Calculated properties

(101̄0)-oriented ZnMo₂ surface (space group P3̄m1), 11.5 Å film by DFT-LDA -> E_vac − EF 4.32 eV
RbNaPtF6 (space group P312), neutral H interstitial, 27-atom cell by MS-B86bl -> total magnetic moment per cell 1 μB, highest spin moment of any atom 0.607 μB
Al₂Ru₃Ti (space group P3̄m1) by AM05 -> density of states N(E) averaged over approximately EF ± 0.2 eV 0.613 states/eV per atom
ReMo₃S₄Se₄ (space group Pmm2), v_{Se}⁰ center (next to 1 Mo and 2 Re), 24-atom cell, from the pure elements by vdW-DF-cx (remark: doubtful: it includes the strain energy of another functional's geometry) -> defect formation enthalpy ΔHf 1.97 eV